Task: estimate the vdW-DF3-opt1 result for ZrMgN2 in P3m1.
Answer: ΔE_f -1.53 eV per atom

Q: What does GGA-PBEsol give for GaNiPtRh in F-43m?
A: The ΔE_f is -0.37 eV per atom.

Task: estimate the SCAN result for ordered YAgHf0.5Zr0.5S4 in C2/m (remark: doubtful: it includes the strain energy of another functional's geometry).
Answer: ΔE_f -1.68 eV per atom

Q: What does DFT-LDA give for Pd3P2O8 in P-1 (remark: doubtful: it includes the strain energy of another functional's geometry)?
A: The ΔE_f is -1.57 eV per atom.